Calculated properties

With LAK, we obtain for CaCu2Si2N (space group Fmmm, orthorhombic) a near-Fermi-level density of states (DOS, window half-width ≈ 0.4 eV) of 0.261 states/eV per atom.
Calculations on Fe5Si (space group C2/m, monoclinic) with r2SCAN yield a near-Fermi-level density of states (DOS, window half-width ≈ 0.4 eV) of 0.591 states/eV per atom, a spin polarisation in the vicinity of the Fermi level of -37.74 % and a maximum site-projected spin moment of 2.729 μB.
With PBEsol, we obtain for Ir6Zn3ZrAl2 (space group Immm, orthorhombic) a near-Fermi-level density of states (DOS, window half-width ≈ 0.4 eV) of 0.240 states/eV per atom, a VRH shear modulus G of 107.6 GPa, a polycrystalline Young's modulus (Hill) of 280.4 GPa, a Γ-point frequency of the computational cell's topmost phonon branch of 329.9 cm-1, a mixing energy relative to Ir2ZnAl and Ir2ZnZr in the Fm-3m structure of -8.098 meV/atom and a Poisson's ratio νH in the Hill approximation of 0.303.
Calculations on GaB2N2P (space group P3m1) (on the lattice of AlB2N2P) with LDA (remark: doubtful) yield a near-Fermi-level density of states (DOS, window half-width ≈ 0.4 eV) of 0.111 states/eV per atom.
With HSE06, we obtain for TaVIr2O8 (space group Immm, orthorhombic) ((001) in-plane biaxial strain of +1%, no out-of-plane cell relaxation) a near-Fermi-level density of states (DOS, window half-width ≈ 0.4 eV) of 0.119 states/eV per atom, a maximum site-projected spin moment of 1.117 μB, an elastic strain energy of 5.073 meV/atom and an average in-plane normal stress (+ tensile, − compressive) of 7.367 GPa.
With r2SCAN, we obtain for HfTaTi3Ir (space group R3m, rhombohedral) a near-Fermi-level density of states (DOS, window half-width ≈ 0.4 eV) of 0.933 states/eV per atom, a Γ-point frequency of the computational cell's topmost phonon branch of 394.2 cm-1 and a mixing energy relative to Ta2Ti3Ir and Hf2Ti3Ir in the R-3m structure of -0.584 meV/atom.
Calculations on V8SeS3 (space group I4mm) with rVV10 yield a near-Fermi-level density of states (DOS, window half-width ≈ 0.4 eV) of 0.812 states/eV per atom, a VRH shear modulus G of 47.34 GPa, a polycrystalline Young's modulus (Hill) of 118.8 GPa, a Γ-point frequency of the computational cell's topmost phonon branch of 362.6 cm-1, a mixing energy relative to V2S and V2Se in the P4/nmm structure of -0.745 meV/atom and a Poisson's ratio νH in the Hill approximation of 0.255.
With r2SCAN, we obtain for La6P4TeSe (space group C2/m, monoclinic) a near-Fermi-level density of states (DOS, window half-width ≈ 0.4 eV) of 0.337 states/eV per atom, a Γ-point frequency of the computational cell's topmost phonon branch of 261.4 cm-1 and a mixing energy relative to La3P2Te and La3P2Se in the Immm structure of 2.267 meV/atom.
Calculations on Ca6AlPbO2 (space group Fm-3m) with HSE06 yield a near-Fermi-level density of states (DOS, window half-width ≈ 0.4 eV) of 0.437 states/eV per atom, a Γ-point frequency of the computational cell's topmost phonon branch of 328.0 cm-1 and a mixing energy relative to Ca3AlO and Ca3PbO in the Pm-3m structure of 16.62 meV/atom.
With HSE06, we obtain for Hf2ZrGa3Al6 (space group Fmmm) a near-Fermi-level density of states (DOS, window half-width ≈ 0.4 eV) of 0.247 states/eV per atom.
Calculations on Ti6Nb3Ni2Pd (space group Cmmm, orthorhombic) with PBEsol (remark: doubtful: it relaxed to a cell whose proportions differ from the given one's by over 8%) yield a near-Fermi-level density of states (DOS, window half-width ≈ 0.4 eV) of 1.065 states/eV per atom, a VRH shear modulus G of 50.01 GPa, a polycrystalline Young's modulus (Hill) of 135.6 GPa, a Γ-point frequency of the computational cell's topmost phonon branch of 271.9 cm-1, a mixing energy relative to Ti2NbPd and Ti2NbNi in the P4/mmm structure of 7.771 meV/atom and a Poisson's ratio νH in the Hill approximation of 0.355.
Calculations on WMoGe4 (space group P4/mmm, tetragonal) with r2SCAN yield a near-Fermi-level density of states (DOS, window half-width ≈ 0.4 eV) of 0.212 states/eV per atom.
With PBEsol, we obtain for Nb8Ni3Ru (space group C2/m, monoclinic) ((001) in-plane biaxial strain of -3%, no out-of-plane cell relaxation) a near-Fermi-level density of states (DOS, window half-width ≈ 0.4 eV) of 0.921 states/eV per atom, an elastic strain energy of 40.35 meV/atom and an average in-plane normal stress (+ tensile, − compressive) of -14.94 GPa.
Calculations on Ti6Li2ZnSn3 (space group C2/m, monoclinic) with PBEsol yield a near-Fermi-level density of states (DOS, window half-width ≈ 0.4 eV) of 0.978 states/eV per atom, a VRH shear modulus G of 50.65 GPa, a polycrystalline Young's modulus (Hill) of 129.9 GPa, a Γ-point frequency of the computational cell's topmost phonon branch of 425.2 cm-1, a mixing energy relative to Ti2ZnSn and Ti2LiSn in the P4/mmm structure of -1.600 meV/atom and a Poisson's ratio νH in the Hill approximation of 0.283.
Calculations on Sr2CuAgAl4Si2 (space group C2) with r2SCAN+D3(BJ)-ATM yield a near-Fermi-level density of states (DOS, window half-width ≈ 0.4 eV) of 0.220 states/eV per atom and a mixing energy relative to SrAgAl2Si and SrCuAl2Si in the Imm2 structure of -1.121 meV/atom.
With BLYP, we obtain for YNi4Ge (space group Cmmm, orthorhombic) a near-Fermi-level density of states (DOS, window half-width ≈ 0.4 eV) of 0.657 states/eV per atom.
With rVV10, we obtain for HfSn2Se6 (space group R-3, rhombohedral) a near-Fermi-level density of states (DOS, window half-width ≈ 0.4 eV) of 0.374 states/eV per atom.
Calculations on NbTiGe (space group I4/mmm, tetragonal) with PBEsol yield a near-Fermi-level density of states (DOS, window half-width ≈ 0.4 eV) of 0.654 states/eV per atom.
Calculations on MgZnZr2Rh2 (space group Imma) with LDA yield a near-Fermi-level density of states (DOS, window half-width ≈ 0.4 eV) of 0.640 states/eV per atom.
With PBEsol, we obtain for Sn5Si7 (space group Cm) (at 1.5 GPa) a near-Fermi-level density of states (DOS, window half-width ≈ 0.4 eV) of 0.136 states/eV per atom.
With optPBE-vdW, we obtain for ZrTiV4Mo6 (space group C2/m, monoclinic) a near-Fermi-level density of states (DOS, window half-width ≈ 0.4 eV) of 1.116 states/eV per atom.
Calculations on TiGe (space group Cmcm, orthorhombic) with LDA yield a near-Fermi-level density of states (DOS, window half-width ≈ 0.4 eV) of 0.566 states/eV per atom.
Calculations on Ni4In5Sn3 (space group P-43m, cubic) with HSE06 (remark: doubtful: the k-mesh, or the interpolation on it, may be too coarse) yield a near-Fermi-level density of states (DOS, window half-width ≈ 0.4 eV) of 0.361 states/eV per atom.
Calculations on YZrPb (space group P4/nmm) with PBEsol yield a near-Fermi-level density of states (DOS, window half-width ≈ 0.4 eV) of 0.836 states/eV per atom.
Calculations on W2Nb2S4Te3Se (space group Pm) with HSE06 yield a near-Fermi-level density of states (DOS, window half-width ≈ 0.4 eV) of 0.301 states/eV per atom.
Calculations on CaLa2InN (space group P4/mmm) with HISS yield a near-Fermi-level density of states (DOS, window half-width ≈ 0.4 eV) of 0.241 states/eV per atom and a Γ-point frequency of the computational cell's topmost phonon branch of 388.0 cm-1.
Calculations on Sn7Ge3Pb2 (space group P3m1, trigonal) with PBEsol yield a near-Fermi-level density of states (DOS, window half-width ≈ 0.4 eV) of 0.159 states/eV per atom, a VRH shear modulus G of 20.52 GPa, a polycrystalline Young's modulus (Hill) of 53.08 GPa, an elastic stiffness c11 of 72.69 GPa, an elastic stiffness c12 of 27.96 GPa and an elastic stiffness c13 of 26.66 GPa.
With LDA+SOC, we obtain for RhAu (space group P4/mmm) a near-Fermi-level density of states (DOS, window half-width ≈ 0.4 eV) of 1.493 states/eV per atom and a maximum site-projected spin moment of 0.000 μB.
Calculations on LaCoAgSi2 (space group F222) with r2SCAN+rVV10 yield a near-Fermi-level density of states (DOS, window half-width ≈ 0.4 eV) of 0.342 states/eV per atom, a spin polarisation in the vicinity of the Fermi level of -9.24 %, a maximum site-projected spin moment of 1.679 μB and a mixing energy relative to LaAg2Si2 and LaCo2Si2 in the I4/mmm structure of 90.07 meV/atom.
With optPBE-vdW, we obtain for TaTiPd4Zn2 (space group Cmmm, orthorhombic) a near-Fermi-level density of states (DOS, window half-width ≈ 0.4 eV) of 0.767 states/eV per atom, a spin polarisation in the vicinity of the Fermi level of 12.97 % and a maximum site-projected spin moment of 0.354 μB.
Calculations on PtNiCu2 (space group Pmm2, orthorhombic) with r2SCAN-L yield a near-Fermi-level density of states (DOS, window half-width ≈ 0.4 eV) of 0.961 states/eV per atom, a spin polarisation in the vicinity of the Fermi level of -30.33 % and a maximum site-projected spin moment of 0.395 μB.
Calculations on ScMnFe2Co2 (space group Imm2) with PBEsol yield a near-Fermi-level density of states (DOS, window half-width ≈ 0.4 eV) of 0.964 states/eV per atom, a spin polarisation in the vicinity of the Fermi level of -14.53 %, a VRH shear modulus G of 73.61 GPa, a polycrystalline Young's modulus (Hill) of 188.7 GPa, a Γ-point frequency of the computational cell's topmost phonon branch of 391.6 cm-1 and a maximum site-projected spin moment of 3.437 μB.